DFT results

- orthorhombic ordered Sc0.75In0.25N in Cmmm, ε_biax = -1.2% in the (001) plane: GLLB-SC conduction-band effective mass 0.41 m_0
- NaN3 in C2/m, at 3 GPa: PBEsol conduction-band effective mass 1.05 m_0
- monoclinic ZrSi2O6 in C2: RPBE (remark: doubtful) conduction-band effective mass 3.75 m_0
- orthorhombic Ba2SrTi3O9 in Cmmm, pressure: 8 GPa: r²SCAN conduction-band effective mass 0.60 m_0
- trigonal Sc4AlBN6 in P3m1, cell parameters taken from Ga4AlBN6: PBEsol (remark: doubtful) conduction-band effective mass 1.09 m_0
- Ba4PdO6 in R-3c, +2.4% biaxial strain in the (10-10) plane: PBE (remark: doubtful) conduction-band effective mass 2.26 m_0
- monoclinic ordered Sc0.875In0.125N in C2/m, ε_biax = -1% in the (010) plane: PBE conduction-band effective mass 0.28 m_0
- NbSI2, two-dimensional crystal: LDA conduction-band effective mass 0.29 m_0
- rhombohedral ordered SnS1.75Se0.25 in R3m, ε_biax = +1.2% in the (0001) plane: PBEsol conduction-band effective mass 0.40 m_0
- K2CuBiBr6 in Fm-3m, at 4 GPa: RPBE conduction-band effective mass 0.29 m_0
- BaPt2S3 in P41212: PBE conduction-band effective mass 0.99 m_0
- monoclinic ordered Cd0.2Hg0.2Zn0.6Te in Cm, under uniaxial strain of +3% in the [001] direction: GLLB-SC conduction-band effective mass 0.07 m_0
- monoclinic ordered Ge1.5Si1.5N4 in C2, cell parameters taken from Zr3Si3N8: r²SCAN conduction-band effective mass 0.25 m_0
- alpha-germanium nitride, ε_biax = -1% in the (0001) plane: r²SCAN conduction-band effective mass 0.26 m_0
- monoclinic Tl3AsSe2S in Cm: PBE conduction-band effective mass 0.36 m_0
- tetragonal ordered Sn0.5Ge0.5S2 in I-4, uniaxial ε_[100] = +2.4%, ε_⊥ = 0: PBE conduction-band effective mass 0.39 m_0
- hexagonal ordered MoS0.5Se1.5 in P-6m2, +1.5% (0001) biaxial strain, out-of-plane dimension fixed: PBE+D3(BJ) conduction-band effective mass 0.76 m_0
- orthorhombic Pb3ZrTi2O9 in Cmmm, pressure: 5 GPa: r²SCAN conduction-band effective mass 0.73 m_0
- monoclinic Si3CO8 in C2/m: PBE conduction-band effective mass 1.94 m_0
- orthorhombic AlB6N7 in Fmm2: r2SCAN+D3(BJ) conduction-band effective mass 0.51 m_0
- rhombohedral ordered Mg0.5Zn0.5O in R-3m, ε_biax = -2% in the (0001) plane: GLLB-SC conduction-band effective mass 0.33 m_0
- luzonite Ga0.75Al0.25As in P-43m: RPBE+D4 conduction-band effective mass 0.07 m_0
- monoclinic Ca2HfSnO6 in C2/m: r²SCAN conduction-band effective mass 0.55 m_0
- TiO2 in Fd-3m: LAK conduction-band effective mass 1.02 m_0 [experimental value: TiO2 (anatase, I41/amd): electron mass = 1 m_e (smallest effective mass, slightly oxygen-deficient)]